First-principles data

Q: What does r²SCAN-D4/SMD//B3LYP-D4 give for the aqueous reaction in which the HO₂⁻ anion oxidizes the silicon–germanium bond of the SiGe model cluster Si(SiH₃)₂(OH)-GeH₃ (3 further explicit waters, etchant at 1 mol/L, multistep oxidation) (remark: this method missed its lab check; the change with temperature is unreliable; ωB97M-V's barriers for Ge and SiGe are far above those from measured etch rates)?
A: The common logarithm of the transition-state theory (TST) rate per bond per second in 1 molar etchant at 80 °C is 8.6.

Q: What does r²SCAN+rVV10 on rescaled rev-vdW-DF2 geometries give for Ge_Cu in CuAl₂(001) (θ phase, Al-terminated, site depth 1.0 Å) (Ge relaxes off the site) (remark: the same calculation in rev-vdW-DF2 missed its lab check on pure metals)?
A: The formation energy of substitutional Ge on the Cu site (referenced to the elemental solids) is 0.60 eV and the E_segr from a like site at 3.5 Å depth to this site (negative if exothermic) is -0.84 eV.

Q: What does rev-vdW-DF2//r²SCAN+rVV10 give for MeSH adsorbed on β-Si3N4(0001) with 6.0 NH2 and 6.0 NH per nm² (coverage 0.67 per nm², intact) (remark: not checked against measurements)?
A: The adsorbate binding energy Eb (more negative = stronger binding) is -0.32 eV.

Task: estimate the HSE06 on r²SCAN geometries result for a Ga atom (bonded to 4 O at 1.80 to 1.94 Å) in InGaZnO₄ (amorphous, low density, 4.75 g/cm³) (defect-free, quenched sample 2) (remark: such values missed their lab check; a learned potential made the glass).
Answer: gallium-71 quadrupolar coupling C_Q -20.0 MHz

Q: What does ωB97X-D3(BJ) give for gaseous MoCl3Br2 (name: dibromotrichloromolybdenum)?
A: The smallest molybdenum–chlorine internuclear separation (central atom to ligand) is 2.179 Å, the max. central atom-ligand distance d(Mo-Cl) is 2.274 Å, the molybdenum–bromine distance (centre to ligand) is 2.381 Å, the Br–Mo–Br interatomic angle is 126 deg, the smallest Br–Mo–Cl valence angle is 87 deg and the max. bond angle Br-Mo-Cl is 117 deg.

Task: estimate the binary-encounter-Bethe (BEB) theory on Hartree-Fock orbitals with an ωB97M-V threshold result for gaseous SnCl(NH2)3 (name: triamidochlorotin) (remark: not checked against measurements).
Answer: total electron-impact ionization cross section at 10 eV 0.00297 Å², total electron-impact ionization cross section at 12 eV 0.547 Å², total electron-impact ionization cross section at 15 eV 2.05 Å², total electron-impact ionization cross section at 20 eV 5.14 Å², total electron-impact ionization cross section at 30 eV 9.59 Å² and total electron-impact ionization cross section at 50 eV 13.3 Å²

Q: What does LAK on r²SCAN geometries give for an O atom (bonded to 2 In and 2 Zn; to 2 In and 1 Zn without the defect; 3.77 Å from the defect) at interstitial H (charge +1; as a hydroxyl; nearest metals Zn at 2.7 Å, In at 2.7 Å, In at 2.9 Å, Zn at 3.0 Å and In at 3.2 Å) in amorphous In-Zn oxide (In:Zn = 2:1) (remark: such values missed their lab check; a learned potential made the glass)?
A: The ¹⁷O quadrupole coupling constant (C_Q) is -1.71 MHz.

Q: What does ωB97X-D3(BJ) give for gaseous Co(O2CH)⁻ (quartet, rearranged, anion of: (formato)cobalt)?
A: The Co-O distance (min.) is 2.007 Å.

Q: What does rev-vdW-DF2 give for CCHCCHC adsorbed on the Rh (111) facet?
A: The shortest C-Rh distance (adsorbate C, surface Rh) is 1.94 Å, the max. C-C bond length (adsorbate) is 1.47 Å and the d(C–H) in the adsorbate is 1.10 Å.

Q: What does HSE06 ΔSCF on r²SCAN+rVV10 geometries give for a Ti atom (in C6H15O3Ti; bonded to 3 O, and to 2 O of the surface) of the adsorbed product of the step O-Ti(OiPr)3* + H2O → O-Ti(OH)(OiPr)2* + iPrOH (earlier: Ti(OiPr)4 binds at O-H and loses OiPr as iPrOH) on hydroxylated anatase TiO₂(001) surface (4.7 terminal OH/nm²) (coverage 0.78 per nm²) (remark: its lab check passed, but had no case like this; the real surface's full reconstruction is left out; its calibration, in a metal, may not carry over; the product may have lower forms; less sure for a transition metal in a compound)?
A: The Ti 2p3/2 core ionization energy (relative to the vacuum level of the surface with no adsorbate, calibrated using one experimental peak) is 463.23 eV.

Q: What does r²SCAN+rVV10//rev-vdW-DF2 give for the elementary step Al(N(CH₃)₂)F* → N(CH₃)₂* + AlF* over RhAl(110) (Al/Rh-terminated) (remark: this method puts whole depositions too far uphill)?
A: The reaction energy with each species adsorbed separately is 0.38 eV.

Q: What does PBEsol on r²SCAN+rVV10 geometries give for a (001) superlattice of rutile TiO2 and GeO2 (3 and 3 cation planes in turn, stress-free, space group Amm2, the ideal rutile cell's axes a ≤ b) (remark: this method missed its lab check)?
A: The a-axis high-frequency permittivity ε∞ is 5.76, the relative permittivity at optical frequencies for E ∥ b is 5.76 and the ε^∞_cc is 6.42.